Calculated properties

| crystal | space group | system | functional | remark | result |
|---|---|---|---|---|---|
| initially clean AlN(10-10) with 6.5 nm⁻² of N replaced, each by 3 F | - | reaction N(surface) + 3/2 F2(g) → 3 F(surface) + 1/2 N2(g), simulation cell with a 0.93 nm² cross-section parallel to the surface | r2SCAN+rVV10 | not checked against measurements; a rebuilt layer, which a real surface needn't reach | mean energy change of the reaction on going from zero to this coverage -12.71 eV |
| 4H-SiC | P63mc | Ca at the Si position (CaSi), most stable configuration of each charge state | HSE06 | not checked against measurements | lowest principal value of the defect elastic dipole, q = -2, Fermi energy at the valence-band maximum (expansion positive) 21.4 eV; middle principal elastic dipole moment at charge -2, Fermi level at VBM (sign convention: positive expands the crystal) 21.4 eV; largest principal value of the elastic dipole tensor in charge state -2 with the Fermi level at the VBM (positive for lattice expansion) 22.7 eV |
| m-HfO2 | - | Al-Al pair (AlHf–AlHf), defect charge of -2 | r2SCAN | - | Bader charge on a single O atom at 4.4 Å from the defect centre -1.31 e |
| gas-phase dissociative ionization e⁻ + Si(NMe2)3(NEtMe) → Si(NMe2)3 + NEtMe⁺ (rearranged) + 2 e⁻ | - | - | PBE0-D3(BJ)//ωB97X-D3(BJ) | not checked against measurements | thermodynamic threshold (T = 0 K) 9.26 eV |